{"formula": "PbZn5S6", "sg": "C2/m", "xc": "r2SCAN+rVV10", "formation energy [eV atom⁻¹]": -0.89}
{"formula": "K2Hg", "sg": "P63/mmc", "case": "(11-20) surface", "xc": "r2SCAN+rVV10", "specific surface energy [J/m^2]": 0.07}
{"formula": "Rb9Cu9W2S13", "sg": "P2_1, no. 4", "xc": "HSE06", "computed E_gap [eV]": 0.37}
{"formula": "TbY3Au2As4", "sg": "P6_3/mmc, no. 194", "case": "neutral vacant terbium site", "xc": "r2SCAN", "remark": "4f moments left out", "M_tot(with vacancy) − M_tot(pristine) [μB]": 0.00}
{"formula": "τ-Ta2Ni21B6(111) surface", "case": "spin-unpolarized", "xc": "r2SCAN", "specific surface energy [J/m^2]": 2.47}
{"formula": "Mg9Te2Se5S2", "sg": "Pmn2_1, no. 31", "xc": "r2SCAN+rVV10", "compression modulus [GPa]": 49}
{"formula": "Ga2Te3(111) surface", "sg": "C222_1, no. 20", "xc": "r2SCAN+rVV10", "specific surface energy [J/m^2]": 0.42}
{"formula": "Ba8Ga4HfTiTe2O24", "sg": "R-3m", "xc": "DD-r2SCANH with spin-orbit coupling", "smallest vertical gap relative to the band gap E_g, both from DD-r2SCANH [eV]": 0.00}
{"formula": "CuSbAs2(211) surface", "sg": "I-42d, no. 122", "xc": "r2SCAN+rVV10", "specific surface energy [J/m^2]": 0.66}
{"formula": "CaCd2Si2I6F8", "sg": "P-3", "xc": "r2SCAN", "mass per unit volume [g/cm³]": 3.56, "formation energy with respect to competing phases [meV per atom]": 34, "cohesive energy (E_coh) [eV atom⁻¹]": 3.75}
{"formula": "HgPdO2", "sg": "P21/c", "xc": "HSE06", "computed minimum vertical gap between the valence and conduction bands [eV]": 2.64}
{"formula": "K3HgInTeS3", "sg": "P2_1/c, no. 14", "case": "vacant tellurium site", "xc": "the study of a defect in HSE06 (with r2SCAN's lattice and size correction)", "HSE06 donor charge transition level below the conduction band minimum [eV]": 1.61, "HSE06 depth of the defect's deepest level from the nearer band edge [eV]": 0.81}
{"formula": "PrO(NO3)", "sg": "P-62c", "case": "(10-10) surface", "xc": "HSE06, with the vacuum from r2SCAN", "remark": "4f levels left out", "HSE06 ionization potential of the most stable surface [eV]": 5.88}
{"formula": "Ta3Co3GaSn2", "sg": "Imm2, no. 44", "xc": "r2SCAN", "remark": "the magnetic order is undecided", "largest atomic magnetic moment [μB]": 0.49, "volume magnetization μ_0M [T]": 0.00, "absolute DOS spin polarization at E_F [%]": 0.00, "min(E_non-FM) − E_FM [meV per magnetic atom]": 0.0}
{"formula": "Na4CuCl5", "sg": "C2/m, no. 12", "xc": "r2SCAN", "mass per unit volume [g/cm³]": 2.47, "formation energy with respect to competing phases [meV per atom]": 35, "cohesive energy (E_coh) [eV atom⁻¹]": 3.23}
{"formula": "WAs2O7", "sg": "P21/c", "xc": "r2SCAN", "shear modulus [GPa]": 54, "tensile modulus [GPa]": 137}
{"formula": "Sr2BeZn3P4", "sg": "P-3m1, no. 164", "xc": "r2SCAN", "shear modulus [GPa]": 49, "tensile modulus [GPa]": 119}
{"formula": "Hf2W3Re(11-23) surface", "sg": "R-3m, no. 166", "xc": "r2SCAN", "specific surface energy [J/m^2]": 3.28}
{"formula": "Sr3N2H4", "sg": "R-3m, no. 166", "xc": "HSE06", "computed E_gap [eV]": 3.16}
{"formula": "WB2(110) surface", "sg": "Pmmn, no. 59", "xc": "r2SCAN", "WF [eV]": 4.69}
{"formula": "LaBe3H9", "sg": "P1, no. 1", "xc": "r2SCAN", "atomic volume [Å³/atom]": 9.3}
{"formula": "Sr2ScV2O9", "sg": "P2_1/m, no. 11", "xc": "r2SCAN", "mass per unit volume [g/cm³]": 3.98, "formation energy with respect to competing phases [meV per atom]": 94, "cohesive energy (E_coh) [eV atom⁻¹]": 6.02}
{"formula": "PtZn2Al4", "sg": "Cmcm, no. 63", "xc": "r2SCAN", "atomic volume [Å³/atom]": 15.5}
{"formula": "K3AgMg4(PO4)4·4H2O", "sg": "P1, no. 1", "xc": "r2SCAN", "compression modulus [GPa]": 47}